crystal	space group	system	theory	remark	result
monoclinic HfO2	P21/c	Sc on Hf's site next to Ta on Hf's site, charge -1, spin 1/2, about C1 symmetry, nucleus: O with 1 Hf at 2.01 Å, 1 Ta at 2.02 Å and 1 Sc at 2.15 Å, 2.02 Å from the atom with the most spin	DD-PBE0 on HSE06 geometries	-	isotropic part of the ¹⁷O hyperfine tensor 4.51 MHz; ¹⁷O anisotropic HFCC A_aniso (A∥ = A_iso + 2A_aniso) -3.72 MHz; ¹⁷O nuclear quadrupole coupling e²Qq/h -1.59 MHz; net spin within the atom's Voronoi cell 0.039 electrons
reactant complex (RC) for In(CH3)3 + HN(CH3)2 → In(N(CH3)2)(CH3)2 + CH4 (protolysis, gas phase)	-	total electron spin 0	r2SCAN-D4//ωB97X-D3(BJ)	not checked against measurements	enthalpy at 298 K with respect to the infinitely separated reactants -77.2 kJ mol⁻¹
hydroxylated wurtzite ZnO(0001) surface with 5.6 OH per nm² in bridge sites	-	C atom (in C9H17N2Zr; bonded to 3 H and N; one of 4 alike) of the adsorbed product of the step O-H* + ZrCp(NMe2)3 → O-Zr(C5H5)(NMe2)2* + HNMe2, adsorbate coverage of 0.92 per nm²	PBEsol ΔSCF on r2SCAN+rVV10 geometries	its lab check passed, but had no case like this; the slab has an unscreened polarization field; the slab's own field lowers the top's lines by roughly 0.2 eV against the substrate's; the product may have lower forms	C 1s core ionization energy (relative to the vacuum level of the surface with no adsorbate, calibrated using one experimental peak) 288.20 eV
4H-SiC	P63mc	Mg on Si's site next to interstitial F, 4H polytype, charge +1, C1 but nearly Cs symmetry	r2SCAN	the ground state's spin is unsure	F–C bond length at the defect 1.461 Å; Mg–F bond length at the defect 1.774 Å; total spin magnetic moment 2 μ_B
N diffusion along the Σ5 (001) twist grain boundary in fcc Ir	-	-	PBEsol	the same calculation in r2SCAN missed its lab check	energy change on segregation from the lowest-energy site in bulk Ir (negative if energetically favourable) -1.70 eV
the aqueous cleavage of the Ta-O bond of TaO(OH)2-OTaO(OH)2 (a cluster model of Ta2O5) by F⁻	-	6 further explicit waters, etchant at 1 mol/L, a path on which the metal first binds the new group	PBE0-D3(BJ)/SMD//B3LYP-D4	this method missed its lab check; includes the metal's uptake of water; the metal may hold too few waters; forms with a further bridge, which can be much lower, were left out	Gibbs free energy of the product complex relative to the separated reactants at 25 °C -76.3 kJ mol⁻¹
freestanding 2H-WSe2 (monolayer, 4% biaxial tensile strain) with one adsorbed Au atom	-	-	r2SCAN+rVV10	not checked against measurements	binding energy of the free neutral atom to the sheet (positive if bound) 0.98 eV
SiO2(0001) (α-quartz, 9.7 geminal SiOH/nm²)	-	etch step (*O)SiCl3 + HCl(g) + H2O(g) → *OH + H2O(g) + SiCl4(g) (HCl breaking the last Si-O back bond, with H2O as the proton's relay; once the site has reacted with 1 HCl), simulation cell of 1.44 nm²	transition-state theory on HSE06-D3(BJ)//r2SCAN+rVV10	r2SCAN+rVV10 missed its lab check on barriers; a higher saddle may lie on the way; a proton is already shared or passed in the adsorbed state	log10(k/s⁻¹) for barrier crossing from the adsorbed state at 250 °C 1.1; log10(k/s⁻¹) for barrier crossing from the adsorbed state at 600 °C 6.4
Mo(110) bearing 0.5 ML O at threefold hollow sites in a (2×1) arrangement	-	band of the Mo-N stretch of NH2 bonded to Mo and N (mixed with the skeletal bend at NH bonded to two Mo and N; one mode per cell) at the reacting site after the step N2H4 → NHNH2* + H* (N2H4 dissociates at a bond to H), in-plane cell area of 1.1 nm²	PBEsol	not checked against measurements; the product may have lower forms	IR band intensity per simulation cell (electric field along the surface normal) 0.1 km/mol
amorphous In-Ga-Zn oxide (In:Ga:Zn = 1:3:2)	-	nearest metal to an H on metal at an O vacancy holding one H (charge +1)	HSE06 on r2SCAN geometries	such values missed their lab check; a learned potential made the glass; some sites include a lasting rearrangement of the glass	mean abs(C_Q) of ⁷¹Ga for 18 sites with Ga as that atom 18.3 MHz; lowest absolute value of e²qQ/h (C_Q) for ⁷¹Ga among 18 such sites occupied by gallium 8.6 MHz; ⁷¹Ga nuclear quadrupole coupling constant C_Q (largest absolute value, 18 sites with Ga in that position) 27.9 MHz; 1σ width of the distribution of ⁷¹Ga quadrupolar coupling magnitudes C_Q over 18 sites where that atom is gallium 5.2 MHz; mean abs. C_Q(⁷¹Ga), 14 GaO_3H_1 sites 18.0 MHz
bare β-Si3N4(0001)	-	surface N atom (bonded to 2 Si, and to C of the adsorbate; 0.4 Å below the adsorbate-free surface's top heavy atom) beside intact adsorbed CO2, coverage 0.67 per nm²	r2SCAN on r2SCAN+rVV10 geometries	the surface is metastable, as it has a lower form	ground-state QTAIM charge of N -1.88 e; final-state partial charge on N from Bader analysis, including the charge of the core hole -1.50 e
Si3N4/Si(111) stack	-	N atom (bonded to 3 Si at 1.76 to 1.77 Å; 3.4 Å from the defect's centre; 0.7 Å into the amorphous Si3N4 from the interface) at an N vacancy (charge 0; spin moment 1 μB; 1.2 Å into the amorphous Si3N4 from the interface) in a stack	PBEsol ΔSCF on HSE06 geometries	atoms' shifts narrowly missed their lab check; one small model of the interface; the mean of any spin-split line	ΔBE (N 1s, same atom, with defect minus without) -0.22 eV
F_i defect in amorphous In-Ga-Zn oxide, cation ratio In:Ga:Zn = 3:1:1	-	fluoride-type F with three In nearest neighbors (2.24, 2.35, 2.47 Å), defect in the -1 state	r2SCAN	a learned potential made the glass	wavenumber of the highest harmonic normal mode of the defect in a frozen host 315 1/cm; Bader charge on that F atom -0.81 e
diffusion of Zn along the (10-13)[1-210] symmetric tilt GB in hcp Ru	-	-	r2SCAN	this method missed its lab check	energy change on segregation from the lowest-energy site in bulk Ru (negative if energetically favourable) -0.65 eV
diamond cubic Si	Fd-3m, #227	(Bi(Si) + Se(Si)) complex, charge 0, spin 1/2, about C3v symmetry, nucleus: Si with 4 Si at 2.35 to 2.36 Å, 3.85 Å from the atom with the most spin, mean of 3 alike	PBEsol on HSE06 geometries	probably depends on the cell's size	net spin within the atom's Voronoi cell 0.010 electrons
AlCu3	Pmmn, #59	unsupported 0.42-nm-thick nanosheet with (100) faces, made, setting with b longer than a, 2-atomic-layer film	r2SCAN	this method missed its lab check on elements' work functions	work function Φ 4.72 eV